r²SCAN gives Cs2AlHF4 in P4/mmm, No. 123 a magnetic moment of 0.00 μB/atom.
r²SCAN gives PbTi2O6 in C2/m, No. 12 a magnetic moment of 0.00 μB/atom.
r²SCAN gives NaAu2Si in Pnma, No. 62 a magnetic moment of 0.00 μB/atom.
GGA-PBEsol predicts that Ag8Al7HfTe16 in I-4, No. 82 (remark: the magnetic order is undecided) has a magnetic moment of 0.03 μB/atom.
r²SCAN predicts that Sc2SiTe in R-3m has a magnetic moment of 0.00 μB/atom.
r²SCAN+U+rVV10 predicts that MgO has a magnetic moment of 0.00 μB/atom.
HSE predicts that MgZr(BO3)2 in R-3, No. 148 has a magnetic moment of 0.00 μB/atom.
r²SCAN predicts that Ni5Cu4 in I4/mmm (remark: the magnetic order is undecided) has a magnetic moment of 0.29 μB/atom.
r²SCAN predicts that Nb2Se3 in P21/m, No. 11 has a magnetic moment of 0.00 μB/atom.
r²SCAN gives olivine-type Mg2SiSe4 a magnetic moment of 0.00 μB/atom.
HSE gives 3R-LaCuO2 a magnetic moment of 0.00 μB/atom.
r²SCAN gives Co8Pt in I4/mmm, No. 139 a magnetic moment of 1.72 μB/atom.
r²SCAN+rVV10 gives Y2Rh3Al in R-3m a magnetic moment of 0.00 μB/atom.
HSEsol predicts that Ca7Sc16VSe32 in C2/m (remark: the magnetic order is undecided) has a magnetic moment of 0.05 μB/atom.
r²SCAN+rVV10 gives FeIn3 in P42/mnm a magnetic moment of 0.50 μB/atom.
r²SCAN+rVV10 predicts that LiNi2Cu3 in R-3m (remark: the magnetic order is undecided) has a magnetic moment of 0.00 μB/atom.
r²SCAN predicts that Pt7Ag3 in Amm2, No. 38 has a magnetic moment of 0.00 μB/atom.
r²SCAN predicts that ScNi27Si26 in Pm-3m has a magnetic moment of 0.00 μB/atom.
HSE gives MgZrN2 in I41/amd, No. 141 a magnetic moment of 0.00 μB/atom.
HSE predicts that Sc3InS6 in I41/amd, No. 141 has a magnetic moment of 0.00 μB/atom.
r²SCAN predicts that ZrPt2Si2 in I4/mmm, No. 139 has a magnetic moment of 0.00 μB/atom.
r²SCAN+U gives Al7W8TcO32 in Cm, No. 8 (remark: the magnetic order is undecided) a magnetic moment of 0.04 μB/atom.
HSE predicts that Zn3Se2S in Cc, No. 9 has a magnetic moment of 0.00 μB/atom.
r²SCAN gives Be7Al8ReSi8N24 in P1, No. 1 a magnetic moment of 0.00 μB/atom.